First-principles data

Formula & Symmetry & Case & Method & Remark & Result \\
\hline
LaNiGa2 & Cmcm & - & r2SCAN & - & bulk modulus K 91 GPa \\
BaZnS2 & P3_121, No. 152 & - & r2SCAN & - & average volume per atom 27 A^3/atom \\
Ta7Se2S & P4/nmm, No. 129 & - & r²SCAN+rVV10 & - & net magnetic moment μ 0.0 μ_B/atom \\
Zn5Ga10Se12S8 & I-42m & - & G0W0 with spin-orbit coupling & - & calculated bandgap energy 2.6 eV \\
Hf21TlGe2C14Sb12 & R-3 & - & r2SCAN & - & density 9.26 g/cm^3; signed distance to the hull of all other phases (positive above) 33 meV/atom; E_coh per atom 6.39 eV atom⁻¹; density of states at the Fermi level 0.14 per eV per atom \\
In2TeSe4 & I4/m, No. 87 & neutral V(Te) defect & r²SCAN+rVV10 & - & M_tot(with vacancy) − M_tot(pristine) 0.00 μ_B \\
Mn2Fe3Sb4 & C2/m & - & r2SCAN & - & bulk modulus K 47 GPa \\
Zr7N8 & Fm-3m, No. 225 & - & PBEsol & - & bulk modulus K 239 GPa \\
CsAsSeS5 & Pmn2_1, No. 31 & - & r²SCAN+rVV10 & - & density 3.16 g/cm^3; signed distance to the hull of all other phases (positive above) 41 meV/atom; E_coh per atom 3.12 eV atom⁻¹ \\
TaVO4 & P2/c, No. 13 & (11-1) facet & r²SCAN+rVV10 & - & ionization potential (IP) 5.0 eV \\
VFeB6 & Pmmn, No. 59 & - & r2SCAN & - & bulk modulus K 275 GPa \\
LiTiO2 & I41/amd & - & r2SCAN & - & rigidity modulus 126 GPa; modulus of elasticity 304 GPa \\
K3LiMo3Se5 & P-1, No. 2 & - & r2SCAN & - & E_f -1.0 eV atom⁻¹ \\
BaAs & P-62m, No. 189 & (11-21) facet & r2SCAN & may be polar & surface energy 0.6 J m-2 \\
CrN2 & P6_3/mmc, No. 194 & (10-12) facet, NSP calculation & r2SCAN & - & surface energy 2.7 J m-2 \\
BeGaAsTe & R3m, No. 160 & H(i) defect & r²SCAN+rVV10, against HSE06's band edges & - & donor energy level below the bottom of the conduction band 0.86 eV; acceptor ionization energy 0.88 eV; ionization energy of the deepest defect level, measured from the nearer band edge 0.86 eV; defect formation energy of interstitial hydrogen in the +1 charge state for EF at the top of the valence band 1.22 eV \\
YThSi2 & Cmcm, No. 63 & (021) facet & r2SCAN & - & surface energy 1.2 J m-2 \\
Sc4HfSiO4(AsO4)4 & I41/a & - & G0W0 with spin-orbit coupling & - & calculated bandgap energy 6.9 eV \\
MnN & P6_3/mmc, No. 194 & - & r2SCAN & - & density 5.33 g/cm^3; signed distance to the hull of all other phases (positive above) 11 meV/atom; E_coh per atom 4.58 eV atom⁻¹; density of states at the Fermi level 0.26 per eV per atom \\
FeGa & P6/mmm & (10-11) surface & r2SCAN & - & surface energy 1.9 J m-2 \\
NaLa2SbO6 & P2_1/c, No. 14 & - & r²SCAN+U & - & bulk modulus K 105 GPa \\
Rh2Ge3Te3 & P1, No. 1 & - & r²SCAN+rVV10 & - & net magnetic moment μ 0.0 μ_B/atom \\
Ir2N & P-3m1, No. 164 & - & r²SCAN+rVV10 & - & average volume per atom 12 A^3/atom \\
AgTiNbO5 & P21/m & - & r2SCAN & - & E_f -2.5 eV atom⁻¹ \\